Simulation summary

| formula | symmetry | case | method | remark | electron effective mass [m₀] |
|---|---|---|---|---|---|
| alpha-La$_2$WO$_6$ | - | under biaxial strain of -1.5% in the (001) plane | r²SCAN+rVV10 | - | 1.46 |
| CaCdOS | P63mc | +1.5% uniaxial strain along [0001] | TASK | - | 0.36 |
| RbNaZnSe$_2$ | C2/c | - | DFT (PBEsol) | - | 0.20 |
| Cd$_2$SSe | P3m1 | - | PBEsol+SOC | - | 0.08 |
| B$_4$P$_3$As | P3m1 | - | PBEsol+D3(BJ) | - | 0.33 |
| C8H12N4 | P-1 | -2.4% uniaxial strain along [001] | HSE06+D3 | - | 2.78 |
| Sr$_3$In$_2$Cu$_2$O$_5$Se$_2$ | I4/mmm | - | DFT (PBEsol) | doubtful: the gap is so narrow that the bands may be inverted | 0.09 |
| cubic antiperovskite Sr3SiO | Pm-3m | - | TASK | - | 0.13 |
| AgCuBi$_2$O$_2$S$_2$ | P$\bar{4}$m2 | - | DFT-LDA | - | 0.22 |
| Au$_3$AsSe$_3$ | R3c | - | LAK | - | 0.29 |
| Ga$_4$P$_3$Bi | I$\bar{4}$2m | - | GLLB-SC | - | 0.07 |
| CaPtO$_3$ | Cmcm | - | DFT (PBEsol) | - | 1.03 |
| Zn$_2$PN$_3$ | Cmce | - | DFT (r2SCAN) | doubtful | 0.51 |
| C$_{18}$H$_{10}$Te$_2$ | P2$_1$/c | - | HSE06+D3(BJ) | - | 5.53 |
| GeSi$_{13}$ | Cm | pressure: 0.5 GPa | DFT (r2SCAN) | doubtful | 0.26 |
| BaCaGeS4 | P21/m | -3% [100] uniaxial strain, lateral dimensions fixed | DFT (PBEsol) | - | 0.70 |